Calculated properties

Task: estimate the r2SCAN with half a core hole result for a hydroxyl's O at interstitial H (charge +1) in amorphous oxide with a metal composition of In:Ga:Zn = 4:2:3 (remark: such values missed their lab check; a learned potential made the glass; some sites aren't minima in HSE06; some sites include a lasting rearrangement of the glass).
Answer: site-to-site variation in the centroid shift of the oxygen K-edge absorption spectrum (1σ, 24 sites) 0.22 eV, site-averaged oxygen K-edge X-ray absorption centroid shift (6 sites bonded to 2 indium and 1 zinc atoms, each referenced to the same atom without the defect) 1.42 eV and O K-edge XAS centroid shift versus the same atom in the defect-free cell, averaged over 4 sites with 3 In neighbours 1.41 eV

Q: What does LAK with a full core hole on r2SCAN geometries give for the O atom (of those within 4 Å) whose 1s level changes most at an O vacancy (charge +2) in amorphous oxide with a metal composition of In:Ga:Zn = 1:1:4 (remark: such values missed their lab check; a learned potential made the glass; some sites include a lasting rearrangement of the glass)?
A: The site-to-site variation in the centroid shift of the oxygen K-edge absorption spectrum (1σ, 24 sites) is 0.26 eV, the site-averaged oxygen K-edge X-ray absorption centroid shift (4 sites bonded to 1 gallium and 3 zinc atoms, each referenced to the same atom without the defect) is -0.26 eV, the mean O K-edge center-of-mass shift with respect to the defect-free structure at the same site, 5 sites bonded to 1 In, 1 Ga and 1 Zn is -0.03 eV and the O K-edge XAS centroid shift versus the same atom in the defect-free cell, averaged over 4 sites with 4 Zn neighbours is -0.05 eV.